The reaction Si-H* + W(NtBu)2(NMe2)2 → Si-NMe2* + WH(NtBu)2(NMe2) (ligand's swap with surface hydrogen) on Si(100)-(2×1), with one H on each dimer atom (1.18 nm² cell) was studied in r2SCAN+rVV10 (remark: not checked against measurements), where its E_ads before reaction (negative = bound) equals -0.76 eV, its E(separated products) − E(separated reactants) equals 0.15 eV, its energy of reaction with all products still adsorbed, relative to the isolated reactants equals -0.48 eV and its desorption energy of the gas-phase product equals 0.63 eV.

Within r2SCAN+rVV10, the reaction La-O-H* + SiH3(NiPr2) → La-O-SiH3* + HNiPr2 (next cycle's ligand exchange; following O-H* + LaCp3 → O-La(C5H5)2* + CpH and then O-La(C5H5)2* + H2O → O-La(C5H5)(OH)* + CpH and then O-La(C5H5)(OH)* + H2O → O-La(OH)2* + CpH; the grafted La is bonded to two O and two OH of the surface) on α-cristobalite SiO2(101) with 4.9 single silanols per nm² (1.63 nm² cell) (remark: not checked against measurements; the reference surface relaxed to a lower form; the starting fragment isn't quite the equation's) is found to have an E_ads before reaction (negative = bound) of -1.14 eV, an E(separated products) − E(separated reactants) of -0.54 eV, an E(separated products) − E(separated reactants) at the best site found of -0.67 eV, an energy of reaction with all products still adsorbed, relative to the isolated reactants of -1.30 eV and a desorption energy of the gas-phase product of 0.76 eV.

The etch step (*Ge)(*GeH)2GeBr + HF(g) → (*Ge)(*GeH)GeBrF + *GeH2 (HF breaking the Ge-Ge chain bond) on Ge(110), with one H on each top Ge atom (1.36 nm² cell) was studied in r2SCAN+rVV10 (remark: not checked against measurements), where its E_ads of the reactant (negative if bound) equals -0.29 eV, its energy of the product state with respect to the non-interacting reactants equals 1.00 eV and its energy change on forming the product from the separated reactants at the most favourable site identified equals 0.88 eV.